First-principles data

- Fe2Ta2Y in I4/mmm: DFT-r2SCAN largest sphere-integrated spin magnetisation 1.24 μB
- Fe2TlCl8 in C2/m: r²SCAN+U+rVV10 largest sphere-integrated spin magnetisation 3.82 μB
- Rh2RuCr in Pmm2: DFT-r2SCAN largest sphere-integrated spin magnetisation 2.62 μB
- SrNiP2O7 in P21/c: r²SCAN+U largest sphere-integrated spin magnetisation 1.71 μB, ΔE (lowest non-altermagnetic order minus lowest altermagnetic order) -0.2 meV per magnetic atom
- V8Hf3Sc in Cm: DFT-r2SCAN largest sphere-integrated spin magnetisation 1.87 μB
- CrFe2Ir9 in P4/mmm: DFT-r2SCAN largest sphere-integrated spin magnetisation 3.22 μB
- L10 MnGa in P4/mmm: DFT-r2SCAN largest sphere-integrated spin magnetisation 3.44 μB
- PaBi3Tl3Te8 in R-3m: r²SCAN+rVV10 largest sphere-integrated spin magnetisation 1.08 μB